Simulation summary

Within r²SCAN, interstitial Cl in VP4 [C2/c] (remark: with the framework broken) is found to have a binding energy of one added Cl atom of -2.43 eV.
Interstitial Cl in Zr3Ge [P42/n] was studied in r²SCAN, where its binding energy of one added Cl atom equals 1.27 eV, its volume that one added Cl atom takes up equals 15.3 Å³ and its change of the cell's net moment with one Cl atom added equals 0.25 μB.
Within r²SCAN, interstitial Cl in monoclinic Dy2O3 [C2/m] (remark: with the framework broken) is found to have a binding energy of one added Cl atom of -2.88 eV.
Interstitial Cl in Pd2Si [P-62m] was studied in r²SCAN (remark: with the framework broken), where its binding energy of one added Cl atom equals -2.16 eV.
Within r²SCAN+rVV10, interstitial Cl in GaGe2Sb [I-42d] (remark: with the framework broken) is found to have a binding energy of one added Cl atom of -0.61 eV.
The Cl<sub>i</sub> defect in HgBiAs [P3m1, no. 156] was studied in r²SCAN+rVV10 (remark: with the framework broken), where its binding energy of one added Cl atom equals 1.16 eV.
Interstitial Cl in Cu7Si [Fm-3m] was studied in r²SCAN (remark: with one Cu atom pushed out of its site, sensitive to the k-mesh, with the framework broken), where its binding energy of one added Cl atom equals -3.76 eV.
Within r²SCAN, interstitial Cl in A15 Nb3Si [Pm-3n] is found to have a binding energy of one added Cl atom of -2.76 eV, a volume that one added Cl atom takes up of 22.5 Å³ and a change of the cell's net moment with one Cl atom added of 0.00 μB.